Q: What does rev-vdW-DF2//r²SCAN+rVV10 give for the reaction GaCl3(g) → GaCl2* + Cl* (dissociative adsorption; GaCl2 goes to the As atom and Cl to the Ga atom) at the two atoms of one dimer (bare Ga and bare As) on clean GaAs(001) with α-type c(4×4) reconstruction (mid-block dimer, 1.28 nm² periodic cell) (remark: not checked against measurements)?
A: The ΔE_ads before reaction (negative if bound) is -1.24 eV and the energy of the product relative to the separated reactants is -0.93 eV.

Task: estimate the HSE06 result for V_{N}–S_{N} in AlN (charge -1, spin 1/2, about C1 symmetry, nucleus: N with 4 Al at 1.84 to 1.93 Å, 4.37 Å from the atom with the most spin).
Answer: isotropic hyperfine parameter A_iso of ¹⁴N 17.8 MHz, ¹⁴N anisotropic hyperfine constant b (A∥ = a + 2b) 1.55 MHz, ¹⁴N NQCC -0.43 MHz, η_EFG 0.51, local spin population from Voronoi analysis 0.037 electrons and PAW-sphere s spin population of the atom 0.006 electrons